Relaxed structures from a DFT study of W at the Σ17 (410)[001] symmetric tilt grain boundary in fcc Cu

They can include metastable forms and reference structures, such as a clean host or a free molecule. Learned potentials proposed many of the starting structures, and made any amorphous part.

A bicrystal and its third vector (Cu161W), relaxed in r2SCAN:
162
Lattice="5.3635 -7.3714 0.0001 5.3635 7.3714 -0.0001 0 -0.0002 23.97" pbc="T T T"
Cu 3.577 -4.216 0
Cu 7.161 -4.216 -0.001
Cu 1.792 -2.362 -0.001
Cu 5.369 -2.367 -0.001
Cu 8.945 -2.361 -0.001
Cu 3.581 -0.562 -0.001
Cu 7.156 -0.562 -0.001
Cu 5.369 3.159 -0.001
Cu 5.369 6.815 -0.001
Cu 5.369 -5.789 1.153
Cu 3.588 1.578 1.154
Cu 7.149 1.578 1.154
Cu 1.795 -0.202 1.533
Cu 5.369 -0.21 1.535
Cu 8.943 -0.202 1.533
Cu 3.58 -2.045 1.854
Cu 7.157 -2.045 1.854
Cu 5.369 5.33 1.854
Cu 5.369 -3.656 2.199
Cu 3.583 3.713 2.197
Cu 7.154 3.713 2.196
Cu 1.794 2.01 2.737
Cu 5.369 2.01 2.748
Cu 8.944 2.01 2.737
Cu 5.369 -7.175 3.209
Cu 3.583 0.192 3.213
Cu 7.155 0.192 3.212
Cu 5.369 -1.551 3.627
Cu 1.793 -1.547 3.618
Cu 8.944 -1.547 3.618
Cu 3.58 -3.25 4.032
Cu 7.157 -3.25 4.032
Cu 5.369 4.126 4.034
Cu 5.369 -4.964 4.445
Cu 3.577 2.406 4.447
Cu 7.16 2.406 4.447
Cu 1.793 0.654 4.903
Cu 5.368 0.652 4.906
Cu 8.944 0.654 4.903
Cu 3.58 -1.1 5.366
Cu 7.157 -1.1 5.366
Cu 5.369 6.279 5.363
Cu 5.368 -2.826 5.795
Cu 3.579 4.549 5.787
Cu 7.159 4.549 5.787
Cu 3.582 -4.544 6.199
Cu 7.155 -4.544 6.199
Cu 5.369 2.824 6.189
Cu 5.368 -6.269 6.624
Cu 3.579 1.099 6.62
Cu 7.158 1.099 6.62
Cu 5.368 -0.657 7.084
Cu 1.791 -0.65 7.077
Cu 8.946 -0.65 7.077
Cu 3.586 -2.407 7.547
Cu 7.151 -2.406 7.546
Cu 5.368 4.964 7.53
Cu 3.578 3.252 7.95
Cu 7.159 3.252 7.95
Cu 5.368 -4.122 7.961
Cu 5.368 1.547 8.358
Cu 1.788 1.557 8.366
Cu 8.948 1.557 8.366
Cu 3.579 -0.192 8.765
Cu 7.157 -0.192 8.765
Cu 5.368 7.184 8.774
Cu 1.787 -2.002 9.231
Cu 8.949 -2.002 9.23
Cu 5.368 -2.024 9.282
Cu 3.569 -3.704 9.819
Cu 7.168 -3.704 9.819
Cu 5.368 3.659 9.779
Cu 3.588 2.035 10.118
Cu 7.148 2.035 10.118
Cu 5.368 -5.297 10.16
Cu 1.788 0.211 10.442
Cu 8.949 0.211 10.442
Cu 5.368 0.206 10.452
Cu 3.56 -1.549 10.828
Cu 7.177 -1.549 10.828
Cu 5.367 5.786 10.827
Cu 5.368 -6.829 11.984
W 5.368 -3.131 11.984
Cu 3.582 0.57 11.984
Cu 7.154 0.57 11.984
Cu 1.812 2.335 11.984
Cu 8.924 2.335 11.984
Cu 5.368 2.379 11.985
Cu 3.572 4.211 11.984
Cu 7.164 4.211 11.979
Cu 3.558 -1.55 13.14
Cu 7.177 -1.55 13.14
Cu 5.369 5.785 13.14
Cu 1.788 0.211 13.527
Cu 5.368 0.205 13.516
Cu 8.949 0.21 13.527
Cu 5.368 -5.297 13.809
Cu 3.588 2.034 13.85
Cu 7.148 2.034 13.85
Cu 3.568 -3.705 14.15
Cu 7.168 -3.704 14.15
Cu 5.368 3.659 14.19
Cu 1.787 -2.003 14.738
Cu 5.368 -2.025 14.685
Cu 8.949 -2.003 14.738
Cu 3.579 -0.193 15.203
Cu 7.157 -0.193 15.203
Cu 5.368 7.184 15.194
Cu 5.368 1.546 15.61
Cu 1.788 1.557 15.603
Cu 8.948 1.556 15.603
Cu 5.368 -4.122 16.007
Cu 3.578 3.252 16.018
Cu 7.159 3.252 16.018
Cu 3.586 -2.407 16.422
Cu 7.151 -2.407 16.422
Cu 5.368 4.963 16.439
Cu 1.791 -0.65 16.891
Cu 5.368 -0.657 16.885
Cu 8.946 -0.65 16.891
Cu 5.368 -6.269 17.345
Cu 3.579 1.098 17.348
Cu 7.157 1.098 17.348
Cu 3.582 -4.544 17.769
Cu 7.154 -4.544 17.769
Cu 5.368 2.823 17.78
Cu 5.368 -2.827 18.173
Cu 3.578 4.549 18.181
Cu 7.158 4.549 18.181
Cu 3.58 -1.1 18.603
Cu 7.157 -1.1 18.603
Cu 5.368 6.278 18.605
Cu 1.793 0.654 19.065
Cu 5.369 0.652 19.063
Cu 8.944 0.654 19.065
Cu 5.369 -4.964 19.524
Cu 3.577 2.405 19.522
Cu 7.16 2.405 19.521
Cu 3.58 -3.251 19.937
Cu 7.157 -3.251 19.937
Cu 5.369 4.125 19.934
Cu 5.369 -1.551 20.342
Cu 1.793 -1.548 20.351
Cu 8.944 -1.548 20.351
Cu 5.369 -7.176 20.759
Cu 3.583 0.191 20.756
Cu 7.155 0.191 20.756
Cu 1.794 2.009 21.231
Cu 5.369 2.009 21.22
Cu 8.943 2.009 21.231
Cu 5.369 -3.657 21.77
Cu 3.583 3.712 21.772
Cu 7.154 3.712 21.772
Cu 3.58 -2.045 22.114
Cu 7.157 -2.046 22.114
Cu 5.369 5.33 22.115
Cu 1.795 -0.202 22.435
Cu 5.369 -0.21 22.433
Cu 8.943 -0.202 22.435
Cu 5.368 -5.789 22.816
Cu 3.588 1.577 22.815
Cu 7.15 1.578 22.815

A bicrystal and its third vector (Cu53W), relaxed in r2SCAN:
54
Lattice="3.5757 0 0 -1.7878 7.3714 -0.0001 -0.0001 -0.0003 23.9682" pbc="T T T"
Cu 1.791 3.152 0.004
Cu 0.003 5.005 -0.001
Cu 1.791 6.808 0
Cu 0.003 1.578 1.154
Cu 0.003 7.168 1.534
Cu 1.791 5.324 1.853
Cu 0.004 3.712 2.199
Cu 1.791 2.01 2.742
Cu 0.003 0.194 3.212
Cu 0.003 5.823 3.62
Cu 1.791 4.125 4.036
Cu 0.003 2.41 4.447
Cu 1.791 0.654 4.903
Cu 1.791 6.277 5.364
Cu 0.003 4.551 5.79
Cu 1.791 2.827 6.199
Cu 0.003 1.101 6.619
Cu 0.003 6.713 7.078
Cu 1.791 4.961 7.541
Cu 0.003 3.25 7.953
Cu 1.791 1.556 8.36
Cu 1.791 7.184 8.755
Cu 0.003 5.348 9.263
Cu 1.791 3.672 9.836
Cu 0.003 2.051 10.131
Cu 1.791 0.209 10.434
Cu 1.79 5.846 10.823
Cu 0.003 0.571 11.984
Cu 1.79 2.323 11.984
W 0.002 4.237 11.984
Cu 1.79 5.846 13.146
Cu 1.79 0.209 13.534
Cu 0.003 2.051 13.837
Cu 1.79 3.672 14.133
Cu 0.002 5.348 14.705
Cu 1.791 7.184 15.213
Cu 1.791 1.556 15.608
Cu 0.003 3.25 16.015
Cu 1.79 4.961 16.427
Cu 0.003 6.714 16.89
Cu 0.003 1.101 17.349
Cu 1.791 2.828 17.769
Cu 0.003 4.551 18.178
Cu 1.791 6.278 18.604
Cu 1.791 0.655 19.065
Cu 0.003 2.411 19.52
Cu 1.791 4.125 19.931
Cu 0.003 5.824 20.348
Cu 0.003 0.195 20.756
Cu 1.791 2.01 21.226
Cu 0.003 3.712 21.768
Cu 1.791 5.325 22.114
Cu 0.003 7.168 22.434
Cu 0.003 1.579 22.815
